TaW₂N₃ [P3₁21] | r²SCAN, with faces that a learned potential relaxed and DFT didn't | formation energy of a 5 nm nanoparticle from MLIP-relaxed slabs (no DFT relaxation): -0.406 eV/atom
MgTe [Pa3̄] | r²SCAN+rVV10, with faces that a learned potential relaxed and DFT didn't | formation energy of a 5 nm nanoparticle from MLIP-relaxed slabs (no DFT relaxation): -0.841 eV/atom
Rh₇AsP₃ [I4/mmm] | r²SCAN, with faces that a learned potential relaxed and DFT didn't | formation energy of a 5 nm nanoparticle from MLIP-relaxed slabs (no DFT relaxation): -0.576 eV/atom
ScZr₃N₄ [Pm3̄m] | r²SCAN, with faces that a learned potential relaxed and DFT didn't | formation energy of a 5 nm nanoparticle from MLIP-relaxed slabs (no DFT relaxation): -1.817 eV/atom
HoSc₃Se [Pbcm] | r²SCAN, with faces that a learned potential relaxed and DFT didn't | formation energy of a 5 nm nanoparticle from MLIP-relaxed slabs (no DFT relaxation): -0.571 eV/atom
monoclinic InGaO₃ [C2/m] | r²SCAN, with faces that a learned potential relaxed and DFT didn't | formation energy of a 5 nm nanoparticle from MLIP-relaxed slabs (no DFT relaxation): -1.846 eV/atom
Ba₂Nb₇O₁₀ [I4/mmm] | r²SCAN, with faces that a learned potential relaxed and DFT didn't | formation energy of a 5 nm nanoparticle from MLIP-relaxed slabs (no DFT relaxation): -2.392 eV/atom
Cr3TeSe3 [P63/m] | r²SCAN, with faces that a learned potential relaxed and DFT didn't | formation energy of a 5 nm nanoparticle from MLIP-relaxed slabs (no DFT relaxation): -0.520 eV/atom
LiCuO₂ [P2₁/c] | r²SCAN+U, with faces that a learned potential relaxed and DFT didn't | formation energy of a 5 nm nanoparticle from MLIP-relaxed slabs (no DFT relaxation): -1.152 eV/atom
YCF [C2/m] | r²SCAN, with faces that a learned potential relaxed and DFT didn't | formation energy of a 5 nm nanoparticle from MLIP-relaxed slabs (no DFT relaxation): -2.108 eV/atom
BiAs₃O₆ [P2₁2₁2] | r²SCAN+rVV10, with faces that a learned potential relaxed and DFT didn't | formation energy of a 5 nm nanoparticle from MLIP-relaxed slabs (no DFT relaxation): -1.231 eV/atom
CaCu₄Sn [F4̄3m], face: (1 0 0) | PBEsol, with faces that a learned potential relaxed and DFT didn't | formation energy of a 5 nm nanoparticle from MLIP-relaxed slabs (no DFT relaxation): -0.061 eV/atom
Cd₂GaTaN₄ [I4̄2m], face: (0 0 1) | r²SCAN, with faces that a learned potential relaxed and DFT didn't | formation energy of a 5 nm nanoparticle from MLIP-relaxed slabs (no DFT relaxation): -0.211 eV/atom
LiGe3P3 [P4/m] | r²SCAN+rVV10, with faces that a learned potential relaxed and DFT didn't | formation energy of a 5 nm nanoparticle from MLIP-relaxed slabs (no DFT relaxation): -0.048 eV/atom
NiFe₂InTe₃ [C2/m] | r²SCAN, with faces that a learned potential relaxed and DFT didn't | formation energy of a 5 nm nanoparticle from MLIP-relaxed slabs (no DFT relaxation): -0.055 eV/atom
NbCo₆Sn₃ [P6₃/m] | r²SCAN, with faces that a learned potential relaxed and DFT didn't | formation energy of a 5 nm nanoparticle from MLIP-relaxed slabs (no DFT relaxation): 0.334 eV/atom